Relaxed structures from a DFT study of Ru at the Σ11 (113)[1-10] symmetric tilt grain boundary in bcc Mo

They can include metastable forms and reference structures, such as a clean host or a free molecule. Learned potentials proposed many of the starting structures, and made any amorphous part.

A periodic cell (Mo168Ru), relaxed in r2SCAN with the first 24 atoms held:
169
Lattice="6.6838 7.3892 0 -6.6838 7.3892 0 0 0 27.1508" pbc="T T T"
Mo -1.114 4.393 0.204
Mo 3.342 4.393 0.204
Mo -5.57 7.175 0.159
Mo -1.114 7.175 0.159
Mo 3.342 7.175 0.159
Mo 1.114 11.782 0.204
Mo -1.114 1.754 0.411
Mo -3.342 9.143 0.411
Mo 1.114 9.143 0.411
Mo -3.342 6.43 1.465
Mo 1.114 6.43 1.465
Mo 5.57 6.43 1.465
Mo -3.342 3.718 1.669
Mo 1.114 3.717 1.669
Mo -1.114 11.107 1.669
Mo -5.57 8.432 25.178
Mo -1.114 8.432 25.178
Mo 3.342 8.432 25.178
Mo 1.114 3.627 25.896
Mo -1.114 11.016 25.896
Mo 3.342 11.016 25.896
Mo -3.342 6.364 26.037
Mo 1.114 6.364 26.037
Mo 5.57 6.364 26.037
Mo -5.571 8.528 2.271
Mo -1.115 8.529 2.27
Mo 3.341 8.528 2.271
Mo -1.115 5.728 2.736
Mo 3.341 5.728 2.74
Mo 1.113 13.117 2.74
Mo -1.116 3.085 3.08
Mo -3.344 10.475 3.075
Mo 1.113 10.477 3.075
Mo -3.343 7.81 3.64
Mo 1.114 7.81 3.639
Mo 5.569 7.808 3.64
Mo -3.345 5.063 4.13
Mo 1.114 5.064 4.13
Mo -1.115 12.451 4.134
Mo -1.114 9.819 4.549
Mo 1.116 2.427 4.551
Mo 3.34 9.816 4.551
Mo -1.114 7.115 5.045
Mo -5.572 7.113 5.052
Mo 3.343 7.113 5.052
Mo -1.115 4.427 5.516
Mo 3.343 4.428 5.529
Mo 1.111 11.818 5.529
Mo -1.115 1.758 5.984
Mo -3.344 9.155 5.97
Mo 1.114 9.156 5.97
Mo -3.342 6.459 6.453
Mo 1.115 6.459 6.454
Mo 5.57 6.457 6.459
Mo -3.348 3.765 6.939
Mo 1.119 3.765 6.938
Mo -1.114 11.158 6.95
Mo -5.568 8.476 7.407
Mo -1.114 8.492 7.386
Mo 3.339 8.475 7.408
Mo -1.114 5.778 7.873
Mo 3.351 5.777 7.903
Mo 1.106 13.165 7.903
Mo -1.114 3.088 8.327
Mo -3.337 10.501 8.365
Mo 1.111 10.5 8.365
Mo -3.341 7.836 8.797
Mo 1.113 7.835 8.797
Mo 5.57 7.81 8.83
Mo -3.353 5.108 9.3
Mo 1.125 5.107 9.3
Mo -1.114 12.501 9.335
Mo 1.131 2.468 9.779
Mo -1.113 9.879 9.781
Mo 3.327 9.856 9.779
Mo -1.114 7.179 10.126
Mo -5.594 7.132 10.21
Mo 3.367 7.131 10.211
Mo -1.113 4.365 10.66
Mo 3.348 4.444 10.877
Mo 1.111 11.832 10.878
Mo -1.113 1.803 11.168
Mo -3.345 9.198 11.168
Mo 1.117 9.197 11.169
Mo -3.429 6.431 11.499
Mo 1.2 6.43 11.5
Mo 5.571 6.381 11.591
Mo -3.36 3.817 12.3
Mo 1.133 3.816 12.302
Mo -1.113 11.23 12.318
Mo -5.553 8.461 12.46
Mo 3.326 8.46 12.461
Mo -1.115 8.555 12.452
Ru -1.115 5.899 12.558
Mo -3.296 7.574 13.719
Mo 1.072 7.574 13.719
Mo 5.572 7.667 13.723
Mo -1.114 3.029 13.845
Mo -3.359 10.387 13.788
Mo 1.132 10.385 13.788
Mo 3.332 5.641 14.081
Mo 1.124 13.029 14.076
Mo -1.113 5.543 14.797
Mo -5.553 8.324 15.047
Mo 3.33 8.324 15.046
Mo -1.111 8.319 15.077
Mo 1.142 3.61 15.306
Mo -1.113 11.018 15.252
Mo 3.315 11.001 15.305
Mo 5.571 6.234 15.833
Mo -3.383 6.249 15.945
Mo 1.156 6.249 15.946
Mo -1.113 1.624 16.359
Mo -3.333 9.013 16.357
Mo 1.107 9.014 16.356
Mo 3.36 4.272 16.692
Mo 1.098 11.662 16.692
Mo -1.113 4.223 16.882
Mo -5.582 6.958 17.265
Mo 3.356 6.957 17.264
Mo -1.113 6.996 17.379
Mo 1.132 2.29 17.765
Mo -1.112 9.698 17.759
Mo 3.327 9.679 17.765
Mo -3.363 4.948 18.219
Mo 1.135 4.947 18.219
Mo -1.114 12.34 18.167
Mo 5.57 7.641 18.67
Mo -3.345 7.659 18.705
Mo 1.119 7.659 18.706
Mo -1.114 2.936 19.188
Mo -3.336 10.343 19.158
Mo 1.109 10.343 19.158
Mo -1.113 5.627 19.649
Mo 3.351 5.624 19.607
Mo 1.105 13.014 19.607
Mo -5.569 8.318 20.098
Mo -1.114 8.338 20.127
Mo 3.342 8.316 20.098
Mo 1.121 3.621 20.586
Mo -1.113 11.017 20.571
Mo 3.336 11.01 20.585
Mo 5.57 6.305 21.047
Mo -3.344 6.31 21.061
Mo 1.116 6.31 21.062
Mo -1.113 1.618 21.53
Mo -3.341 9.016 21.539
Mo 1.115 9.016 21.54
Mo -1.114 4.288 22.007
Mo 3.344 4.292 21.994
Mo 1.112 11.681 21.993
Mo -5.571 6.969 22.449
Mo 3.344 6.969 22.449
Mo -1.113 6.969 22.46
Mo 1.116 2.302 22.956
Mo -1.114 9.698 22.961
Mo 3.341 9.692 22.955
Mo -3.345 4.927 23.405
Mo 1.116 4.928 23.406
Mo -1.114 12.317 23.399
Mo -3.342 7.689 23.845
Mo 1.115 7.69 23.845
Mo 5.569 7.686 23.843
Mo -1.114 2.967 24.48
Mo -3.342 10.358 24.485
Mo 1.114 10.358 24.486
Mo -1.112 5.617 24.783
Mo 3.344 5.616 24.779
Mo 1.114 13.006 24.779

A periodic cell (Mo167Ru), relaxed in r2SCAN with the first 24 atoms held:
168
Lattice="6.6838 7.3892 0 -6.6838 7.3892 0 0 0 27.1508" pbc="T T T"
Mo -1.114 4.393 0.204
Mo 3.342 4.393 0.204
Mo -5.57 7.175 0.159
Mo -1.114 7.175 0.159
Mo 3.342 7.175 0.159
Mo 1.114 11.782 0.204
Mo -1.114 1.754 0.411
Mo -3.342 9.143 0.411
Mo 1.114 9.143 0.411
Mo -3.342 6.43 1.465
Mo 1.114 6.43 1.465
Mo 5.57 6.43 1.465
Mo -3.342 3.718 1.669
Mo 1.114 3.717 1.669
Mo -1.114 11.107 1.669
Mo -5.57 8.432 25.178
Mo -1.114 8.432 25.178
Mo 3.342 8.432 25.178
Mo 1.114 3.627 25.896
Mo -1.114 11.016 25.896
Mo 3.342 11.016 25.896
Mo -3.342 6.364 26.037
Mo 1.114 6.364 26.037
Mo 5.57 6.364 26.037
Mo -5.57 8.519 2.288
Mo -1.114 8.519 2.288
Mo 3.342 8.519 2.288
Mo -1.115 5.721 2.754
Mo 3.341 5.72 2.753
Mo 1.113 13.109 2.754
Mo -1.115 3.078 3.091
Mo -3.343 10.467 3.089
Mo 1.113 10.468 3.09
Mo -3.342 7.796 3.66
Mo 1.114 7.796 3.661
Mo 5.57 7.795 3.661
Mo -3.343 5.051 4.15
Mo 1.114 5.05 4.15
Mo -1.115 12.44 4.151
Mo 1.115 2.411 4.576
Mo -1.113 9.801 4.575
Mo 3.343 9.8 4.576
Mo -5.57 7.095 5.079
Mo -1.113 7.094 5.078
Mo 3.343 7.095 5.079
Mo -1.113 4.408 5.552
Mo 3.343 4.409 5.554
Mo 1.114 11.798 5.554
Mo -1.113 1.742 6.003
Mo -3.341 9.131 6.001
Mo 1.115 9.131 6.001
Mo -3.341 6.436 6.487
Mo 1.117 6.436 6.487
Mo 5.572 6.436 6.49
Mo -3.341 3.743 6.973
Mo 1.117 3.743 6.973
Mo -1.113 11.131 6.977
Mo -1.112 8.45 7.45
Mo -5.57 8.448 7.451
Mo 3.345 8.448 7.451
Mo -1.112 5.747 7.936
Mo 3.346 5.747 7.939
Mo 1.114 13.136 7.938
Mo -1.111 3.08 8.392
Mo -3.339 10.47 8.397
Mo 1.117 10.47 8.397
Mo -3.344 7.797 8.851
Mo 1.12 7.796 8.851
Mo 5.572 7.794 8.858
Mo -3.34 5.075 9.362
Mo 1.117 5.075 9.362
Mo -1.112 12.463 9.366
Mo 1.113 2.453 9.814
Mo -1.111 9.834 9.813
Mo 3.349 9.842 9.814
Mo -1.111 7.086 10.245
Mo -5.57 7.081 10.259
Mo 3.348 7.081 10.259
Mo -1.11 4.422 10.905
Mo 3.347 4.411 10.896
Mo 1.116 11.8 10.896
Mo -1.11 1.774 11.198
Mo -3.338 9.151 11.199
Mo 1.117 9.151 11.199
Mo -3.344 6.348 11.587
Mo 1.122 6.348 11.587
Mo 5.573 6.344 11.615
Mo -3.341 3.773 12.32
Mo 1.121 3.773 12.321
Mo -1.111 11.15 12.316
Mo -5.558 8.415 12.466
Mo -1.11 8.381 12.463
Mo 3.337 8.414 12.466
Mo -3.324 7.563 13.749
Mo 1.105 7.564 13.749
Mo 5.575 7.619 13.742
Mo -1.111 3.007 13.765
Ru -1.112 5.689 13.796
Mo -3.323 10.367 13.77
Mo 1.1 10.368 13.77
Mo 3.357 5.63 13.918
Mo 1.102 13.02 13.917
Mo -5.556 8.37 15.038
Mo 3.338 8.371 15.038
Mo -1.109 8.337 15.053
Mo -3.334 3.712 15.215
Mo 1.113 3.712 15.216
Mo -1.11 11.08 15.232
Mo -3.336 6.286 15.904
Mo 1.115 6.286 15.903
Mo 5.573 6.281 15.864
Mo -1.11 1.702 16.321
Mo -3.341 9.084 16.319
Mo 1.12 9.084 16.32
Mo 3.344 4.336 16.645
Mo -1.111 4.352 16.628
Mo 1.119 11.726 16.645
Mo -5.57 7.004 17.235
Mo 3.348 7.004 17.234
Mo -1.111 7.014 17.26
Mo 1.112 2.371 17.711
Mo -1.11 9.752 17.716
Mo 3.352 9.76 17.71
Mo -1.112 12.388 18.147
Mo -3.341 4.998 18.151
Mo 1.117 4.999 18.151
Mo 5.572 7.708 18.65
Mo -3.345 7.712 18.66
Mo 1.123 7.712 18.66
Mo -1.111 2.998 19.129
Mo -3.34 10.389 19.125
Mo 1.117 10.389 19.125
Mo -1.112 5.663 19.576
Mo 3.346 5.662 19.572
Mo 1.114 13.052 19.572
Mo -5.571 8.359 20.059
Mo -1.112 8.362 20.064
Mo 3.347 8.359 20.058
Mo 1.117 3.659 20.547
Mo -1.112 11.048 20.543
Mo 3.343 11.048 20.547
Mo -3.342 6.344 21.026
Mo 1.117 6.344 21.026
Mo 5.571 6.344 21.023
Mo -1.112 1.655 21.512
Mo -3.34 9.045 21.515
Mo 1.116 9.045 21.515
Mo -1.113 4.318 21.967
Mo 3.342 4.32 21.966
Mo 1.115 11.709 21.966
Mo -5.569 6.995 22.423
Mo -1.113 6.994 22.425
Mo 3.343 6.995 22.424
Mo 1.115 2.322 22.936
Mo -1.113 9.713 22.938
Mo 3.344 9.712 22.936
Mo -3.343 4.947 23.383
Mo 1.114 4.947 23.383
Mo -1.114 12.337 23.381
Mo -3.342 7.703 23.831
Mo 1.114 7.704 23.831
Mo 5.57 7.704 23.832
Mo -1.114 2.982 24.468
Mo -3.342 10.371 24.471
Mo 1.114 10.372 24.471
Mo -1.113 5.627 24.766
Mo 3.343 5.626 24.766
Mo 1.115 13.016 24.766

A slab (Mo167Ru), relaxed in r2SCAN with the first 24 atoms held:
168
Lattice="6.6838 7.3892 0 -6.6838 7.3892 0 0 0 38.97" pbc="T T F"
Mo -5.569 8.437 18.043
Mo -1.113 8.437 18.043
Mo 3.343 8.437 18.043
Mo 1.115 3.625 18.766
Mo -1.113 11.015 18.766
Mo 3.343 11.015 18.766
Mo -3.341 6.361 18.899
Mo 1.115 6.361 18.899
Mo 5.571 6.361 18.899
Mo -1.113 4.411 20.211
Mo 3.343 4.411 20.211
Mo -5.569 7.198 20.186
Mo -1.113 7.197 20.186
Mo 3.343 7.198 20.186
Mo 1.115 11.8 20.211
Mo -1.113 1.77 20.384
Mo -3.341 9.159 20.384
Mo 1.115 9.159 20.384
Mo -3.341 6.44 21.475
Mo 1.115 6.44 21.475
Mo 5.571 6.44 21.475
Mo -3.341 3.725 21.682
Mo 1.115 3.724 21.682
Mo -1.113 11.114 21.682
Mo 1.093 7.724 6.511
Mo 5.587 7.724 6.511
Ru -3.343 7.776 6.618
Mo -1.122 2.903 6.947
Mo 1.118 10.293 6.947
Mo -3.345 10.374 6.941
Mo 3.341 5.586 7.349
Mo -1.158 5.614 7.361
Mo 1.157 13.004 7.361
Mo -5.603 8.314 7.683
Mo -1.082 8.314 7.683
Mo 3.341 8.315 7.706
Mo 1.113 3.628 8.159
Mo -1.113 11.017 8.159
Mo 3.342 11.003 8.178
Mo -3.342 6.3 8.63
Mo 1.107 6.341 8.605
Mo 5.576 6.34 8.605
Mo -3.341 9.079 9.137
Mo -1.115 1.68 9.157
Mo 1.117 9.069 9.158
Mo -1.11 4.36 9.614
Mo 3.343 4.365 9.61
Mo 1.113 11.75 9.614
Mo -5.568 7.039 10.095
Mo -1.114 7.038 10.095
Mo 3.343 7.042 10.103
Mo 1.121 2.319 10.544
Mo -1.12 9.708 10.544
Mo 3.342 9.701 10.563
Mo -3.342 4.993 11.034
Mo 1.114 4.997 11.035
Mo -1.114 12.386 11.035
Mo -3.342 7.677 11.509
Mo 1.109 7.674 11.516
Mo 5.574 7.674 11.516
Mo -1.116 2.979 12.011
Mo -3.342 10.37 12.003
Mo 1.117 10.369 12.011
Mo -1.116 5.66 12.468
Mo 3.342 5.66 12.464
Mo 1.115 13.05 12.467
Mo -5.569 8.356 12.944
Mo -1.114 8.356 12.944
Mo 3.343 8.354 12.949
Mo 1.115 3.646 13.398
Mo -1.115 11.035 13.397
Mo 3.342 11.034 13.404
Mo -3.341 6.338 13.88
Mo 1.114 6.34 13.882
Mo 5.571 6.339 13.882
Mo -1.112 1.647 14.369
Mo -3.341 9.036 14.366
Mo 1.113 9.037 14.369
Mo -1.113 4.318 14.843
Mo 3.342 4.318 14.84
Mo 1.113 11.708 14.843
Mo -5.569 6.997 15.293
Mo -1.113 6.997 15.293
Mo 3.342 6.996 15.294
Mo 1.116 2.321 15.811
Mo -1.114 9.71 15.811
Mo 3.343 9.712 15.812
Mo -3.342 4.942 16.244
Mo 1.114 4.94 16.244
Mo -1.114 12.33 16.244
Mo -3.341 7.695 16.694
Mo 1.114 7.696 16.695
Mo 5.571 7.696 16.695
Mo -1.115 2.977 17.334
Mo -3.342 10.366 17.332
Mo 1.114 10.367 17.333
Mo -1.112 5.626 17.643
Mo 3.343 5.626 17.642
Mo 1.115 13.015 17.643
Mo -5.568 8.526 22.312
Mo -1.112 8.526 22.312
Mo 3.344 8.527 22.312
Mo -1.114 5.727 22.774
Mo 3.342 5.727 22.774
Mo 1.114 13.116 22.774
Mo -1.113 3.087 23.093
Mo -3.341 10.476 23.093
Mo 1.115 10.476 23.093
Mo -3.341 7.811 23.676
Mo 1.115 7.811 23.676
Mo 5.571 7.811 23.676
Mo -3.341 5.068 24.158
Mo 1.115 5.068 24.159
Mo -1.113 12.458 24.159
Mo 1.116 2.426 24.593
Mo -1.112 9.816 24.593
Mo 3.344 9.815 24.593
Mo -5.568 7.112 25.1
Mo -1.112 7.112 25.1
Mo 3.343 7.112 25.1
Mo -1.114 4.419 25.574
Mo 3.342 4.419 25.574
Mo 1.114 11.808 25.574
Mo -1.112 1.757 26.014
Mo -3.34 9.146 26.014
Mo 1.116 9.146 26.014
Mo -3.34 6.448 26.492
Mo 1.115 6.449 26.492
Mo 5.571 6.448 26.492
Mo -3.34 3.764 26.972
Mo 1.115 3.764 26.972
Mo -1.112 11.154 26.972
Mo -5.568 8.457 27.459
Mo -1.113 8.457 27.459
Mo 3.343 8.457 27.459
Mo -1.112 5.778 27.945
Mo 3.344 5.778 27.945
Mo 1.116 13.168 27.945
Mo -1.112 3.104 28.414
Mo -3.34 10.493 28.414
Mo 1.116 10.493 28.414
Mo -3.34 7.827 28.868
Mo 1.116 7.827 28.868
Mo 5.572 7.827 28.868
Mo -3.34 5.154 29.364
Mo 1.116 5.154 29.364
Mo -1.112 12.543 29.364
Mo 1.116 2.472 29.816
Mo -1.112 9.861 29.816
Mo 3.344 9.861 29.816
Mo -5.569 7.13 30.364
Mo -1.113 7.13 30.364
Mo 3.342 7.13 30.364
Mo -1.114 4.402 30.817
Mo 3.342 4.402 30.817
Mo 1.114 11.791 30.817
Mo -1.113 1.717 31.269
Mo -3.341 9.106 31.269
Mo 1.115 9.106 31.269
Mo -3.341 6.386 31.605
Mo 1.115 6.386 31.605
Mo 5.571 6.386 31.605
Mo 1.114 3.684 32.036
Mo -1.114 11.073 32.036
Mo 3.342 11.073 32.036
Mo -5.57 8.511 32.459
Mo -1.114 8.511 32.459
Mo 3.342 8.511 32.459

A slab (Mo167Ru), relaxed in r2SCAN with the first 24 atoms held:
168
Lattice="6.6838 7.3892 0 -6.6838 7.3892 0 0 0 38.97" pbc="T T F"
Mo -5.569 8.437 18.043
Mo -1.113 8.437 18.043
Mo 3.343 8.437 18.043
Mo 1.115 3.625 18.766
Mo -1.113 11.015 18.766
Mo 3.343 11.015 18.766
Mo -3.341 6.361 18.899
Mo 1.115 6.361 18.899
Mo 5.571 6.361 18.899
Mo -1.113 4.411 20.211
Mo 3.343 4.411 20.211
Mo -5.569 7.198 20.186
Mo -1.113 7.197 20.186
Mo 3.343 7.198 20.186
Mo 1.115 11.8 20.211
Mo -1.113 1.77 20.384
Mo -3.341 9.159 20.384
Mo 1.115 9.159 20.384
Mo -3.341 6.44 21.475
Mo 1.115 6.44 21.475
Mo 5.571 6.44 21.475
Mo -3.341 3.725 21.682
Mo 1.115 3.724 21.682
Mo -1.113 11.114 21.682
Mo -3.342 7.729 6.523
Mo 1.097 7.703 6.519
Mo 5.588 7.704 6.519
Mo -1.106 2.931 6.938
Mo 1.107 10.32 6.937
Ru -3.342 10.375 7.076
Mo 3.343 5.652 7.32
Mo -1.125 5.63 7.359
Mo 1.128 13.018 7.359
Mo -5.553 8.327 7.712
Mo -1.126 8.327 7.712
Mo 3.344 8.324 7.692
Mo 1.093 3.647 8.136
Mo -1.089 11.036 8.137
Mo 3.344 11.016 8.153
Mo -3.34 6.349 8.606
Mo 1.122 6.356 8.607
Mo 5.566 6.356 8.607
Mo -1.11 1.698 9.147
Mo 1.116 9.087 9.146
Mo -3.338 9.051 9.188
Mo -1.11 4.373 9.608
Mo 3.345 4.374 9.612
Mo 1.116 11.762 9.608
Mo -5.571 7.044 10.109
Mo -1.108 7.044 10.109
Mo 3.345 7.047 10.09
Mo 1.123 2.33 10.541
Mo -1.117 9.719 10.541
Mo 3.345 9.718 10.552
Mo -3.34 4.998 11.036
Mo 1.122 5.001 11.029
Mo -1.118 12.39 11.029
Mo -3.34 7.68 11.523
Mo 1.115 7.685 11.513
Mo 5.572 7.684 11.513
Mo -1.11 2.986 12.006
Mo -3.34 10.38 12.008
Mo 1.114 10.375 12.006
Mo -1.114 5.665 12.467
Mo 3.343 5.668 12.461
Mo 1.117 13.055 12.467
Mo -5.568 8.361 12.947
Mo -1.111 8.361 12.947
Mo 3.344 8.361 12.942
Mo 1.117 3.652 13.397
Mo -1.113 11.041 13.397
Mo 3.344 11.038 13.402
Mo -3.34 6.343 13.882
Mo 1.118 6.344 13.879
Mo 5.571 6.344 13.879
Mo -1.112 1.653 14.369
Mo -3.34 9.043 14.37
Mo 1.116 9.042 14.369
Mo -1.111 4.322 14.84
Mo 3.343 4.322 14.841
Mo 1.115 11.711 14.84
Mo -5.569 6.999 15.295
Mo -1.112 6.999 15.295
Mo 3.344 6.999 15.292
Mo 1.116 2.325 15.812
Mo -1.112 9.714 15.812
Mo 3.344 9.713 15.811
Mo -3.341 4.943 16.242
Mo 1.115 4.943 16.243
Mo -1.113 12.332 16.242
Mo -3.341 7.697 16.694
Mo 1.115 7.697 16.694
Mo 5.571 7.697 16.694
Mo -1.114 2.978 17.335
Mo -3.342 10.368 17.336
Mo 1.114 10.368 17.335
Mo -1.113 5.627 17.642
Mo 3.343 5.627 17.641
Mo 1.116 13.016 17.642
Mo -5.568 8.527 22.313
Mo -1.112 8.527 22.312
Mo 3.344 8.527 22.312
Mo -1.114 5.727 22.774
Mo 3.342 5.727 22.774
Mo 1.114 13.116 22.774
Mo -1.113 3.088 23.093
Mo -3.341 10.477 23.093
Mo 1.115 10.477 23.093
Mo -3.341 7.812 23.676
Mo 1.115 7.812 23.676
Mo 5.571 7.812 23.676
Mo -3.341 5.069 24.159
Mo 1.115 5.069 24.159
Mo -1.113 12.459 24.159
Mo 1.116 2.427 24.593
Mo -1.112 9.817 24.593
Mo 3.344 9.816 24.593
Mo -5.568 7.113 25.101
Mo -1.112 7.113 25.101
Mo 3.344 7.113 25.101
Mo -1.113 4.42 25.574
Mo 3.342 4.42 25.574
Mo 1.114 11.81 25.574
Mo -1.112 1.758 26.015
Mo -3.34 9.148 26.015
Mo 1.116 9.148 26.015
Mo -3.34 6.45 26.493
Mo 1.116 6.45 26.493
Mo 5.572 6.45 26.493
Mo -3.34 3.766 26.973
Mo 1.116 3.766 26.973
Mo -1.112 11.155 26.973
Mo -5.568 8.459 27.46
Mo -1.112 8.459 27.46
Mo 3.344 8.459 27.46
Mo -1.112 5.78 27.946
Mo 3.344 5.78 27.946
Mo 1.116 13.17 27.946
Mo -1.112 3.106 28.415
Mo -3.34 10.495 28.415
Mo 1.116 10.495 28.415
Mo -3.339 7.829 28.869
Mo 1.116 7.829 28.869
Mo 5.572 7.829 28.869
Mo -3.34 5.156 29.365
Mo 1.116 5.156 29.365
Mo -1.112 12.546 29.365
Mo 1.116 2.474 29.817
Mo -1.112 9.864 29.817
Mo 3.344 9.864 29.817
Mo -5.569 7.132 30.364
Mo -1.113 7.132 30.364
Mo 3.343 7.132 30.364
Mo -1.113 4.405 30.818
Mo 3.343 4.405 30.818
Mo 1.115 11.794 30.818
Mo -1.113 1.719 31.27
Mo -3.341 9.109 31.27
Mo 1.115 9.109 31.27
Mo -3.341 6.389 31.606
Mo 1.115 6.389 31.606
Mo 5.571 6.389 31.606
Mo 1.114 3.687 32.037
Mo -1.114 11.077 32.037
Mo 3.342 11.077 32.037
Mo -5.57 8.513 32.46
Mo -1.114 8.513 32.46
Mo 3.342 8.513 32.46

A slab (Mo167Ru), relaxed in r2SCAN with the first 24 atoms held:
168
Lattice="6.6838 7.3892 0 -6.6838 7.3892 0 0 0 38.97" pbc="T T F"
Mo -5.569 8.437 18.043
Mo -1.113 8.437 18.043
Mo 3.343 8.437 18.043
Mo 1.115 3.625 18.766
Mo -1.113 11.015 18.766
Mo 3.343 11.015 18.766
Mo -3.341 6.361 18.899
Mo 1.115 6.361 18.899
Mo 5.571 6.361 18.899
Mo -1.113 4.411 20.211
Mo 3.343 4.411 20.211
Mo -5.569 7.198 20.186
Mo -1.113 7.197 20.186
Mo 3.343 7.198 20.186
Mo 1.115 11.8 20.211
Mo -1.113 1.77 20.384
Mo -3.341 9.159 20.384
Mo 1.115 9.159 20.384
Mo -3.341 6.44 21.475
Mo 1.115 6.44 21.475
Mo 5.571 6.44 21.475
Mo -3.341 3.725 21.682
Mo 1.115 3.724 21.682
Mo -1.113 11.114 21.682
Mo -3.301 7.712 6.521
Mo 1.074 7.711 6.521
Mo 5.569 7.788 6.497
Mo -1.115 2.894 6.911
Mo -3.339 10.291 6.942
Mo 1.111 10.291 6.943
Ru -1.112 5.602 7.446
Mo 3.34 5.611 7.375
Mo 1.119 13 7.376
Mo -5.563 8.342 7.688
Mo -1.113 8.341 7.705
Mo 3.337 8.342 7.689
Mo 1.104 3.631 8.165
Mo -1.113 11.03 8.162
Mo 3.355 11.021 8.166
Mo -3.351 6.362 8.595
Mo 1.126 6.361 8.595
Mo 5.572 6.366 8.605
Mo -1.111 1.694 9.159
Mo -3.343 9.083 9.154
Mo 1.12 9.083 9.154
Mo -1.111 4.355 9.635
Mo 3.345 4.377 9.605
Mo 1.116 11.767 9.606
Mo -1.112 7.038 10.102
Mo 3.349 7.05 10.104
Mo -5.573 7.05 10.104
Mo 1.118 2.326 10.549
Mo -1.112 9.715 10.546
Mo 3.342 9.716 10.549
Mo -3.336 5.001 11.032
Mo 1.111 5.001 11.032
Mo -1.112 12.396 11.036
Mo -3.338 7.679 11.512
Mo 1.113 7.679 11.512
Mo 5.571 7.683 11.513
Mo -1.112 2.982 12.013
Mo -3.34 10.379 12.008
Mo 1.116 10.379 12.008
Mo -1.113 5.669 12.467
Mo 3.341 5.667 12.463
Mo 1.117 13.056 12.463
Mo -5.569 8.361 12.948
Mo -1.112 8.36 12.941
Mo 3.345 8.361 12.948
Mo 1.116 3.652 13.399
Mo -1.113 11.041 13.399
Mo 3.342 11.041 13.399
Mo -3.339 6.345 13.882
Mo 1.115 6.345 13.882
Mo 5.572 6.343 13.883
Mo -1.112 1.653 14.369
Mo -3.339 9.043 14.367
Mo 1.115 9.043 14.367
Mo -1.113 4.322 14.843
Mo 3.343 4.323 14.843
Mo 1.115 11.712 14.843
Mo -5.568 7.001 15.292
Mo -1.113 7.002 15.294
Mo 3.343 7 15.292
Mo 1.116 2.324 15.814
Mo -1.112 9.713 15.81
Mo 3.343 9.713 15.814
Mo -3.342 4.944 16.242
Mo 1.115 4.944 16.243
Mo -1.113 12.333 16.242
Mo -3.34 7.698 16.695
Mo 1.115 7.699 16.695
Mo 5.571 7.698 16.695
Mo -1.114 2.98 17.332
Mo -3.342 10.368 17.332
Mo 1.114 10.368 17.332
Mo -1.113 5.628 17.643
Mo 3.343 5.627 17.644
Mo 1.115 13.016 17.644
Mo -5.568 8.526 22.312
Mo -1.112 8.527 22.312
Mo 3.344 8.527 22.312
Mo -1.114 5.727 22.774
Mo 3.342 5.727 22.774
Mo 1.114 13.116 22.774
Mo -1.113 3.087 23.093
Mo -3.341 10.476 23.093
Mo 1.115 10.476 23.093
Mo -3.341 7.812 23.676
Mo 1.115 7.812 23.676
Mo 5.571 7.811 23.676
Mo -3.341 5.069 24.159
Mo 1.115 5.069 24.159
Mo -1.113 12.458 24.159
Mo 1.116 2.426 24.593
Mo -1.112 9.816 24.593
Mo 3.344 9.816 24.593
Mo -5.568 7.112 25.1
Mo -1.112 7.112 25.1
Mo 3.343 7.112 25.1
Mo -1.114 4.419 25.574
Mo 3.342 4.419 25.574
Mo 1.114 11.809 25.574
Mo -1.112 1.757 26.015
Mo -3.34 9.147 26.014
Mo 1.116 9.147 26.014
Mo -3.34 6.449 26.492
Mo 1.115 6.449 26.492
Mo 5.571 6.449 26.492
Mo -3.34 3.765 26.972
Mo 1.116 3.765 26.972
Mo -1.112 11.154 26.972
Mo -5.568 8.458 27.459
Mo -1.112 8.458 27.459
Mo 3.343 8.458 27.459
Mo -1.112 5.779 27.945
Mo 3.344 5.779 27.945
Mo 1.116 13.168 27.945
Mo -1.112 3.104 28.414
Mo -3.34 10.494 28.414
Mo 1.116 10.493 28.414
Mo -3.34 7.827 28.868
Mo 1.116 7.827 28.868
Mo 5.572 7.827 28.868
Mo -3.34 5.155 29.364
Mo 1.116 5.155 29.364
Mo -1.112 12.544 29.364
Mo 1.116 2.473 29.816
Mo -1.112 9.862 29.816
Mo 3.344 9.862 29.816
Mo -5.569 7.131 30.364
Mo -1.113 7.131 30.364
Mo 3.343 7.131 30.364
Mo -1.113 4.403 30.817
Mo 3.342 4.403 30.817
Mo 1.114 11.792 30.817
Mo -1.113 1.718 31.27
Mo -3.341 9.107 31.27
Mo 1.115 9.107 31.27
Mo -3.341 6.387 31.605
Mo 1.115 6.387 31.605
Mo 5.571 6.387 31.605
Mo 1.114 3.685 32.036
Mo -1.114 11.075 32.036
Mo 3.342 11.075 32.036
Mo -5.57 8.512 32.459
Mo -1.114 8.512 32.459
Mo 3.342 8.512 32.459
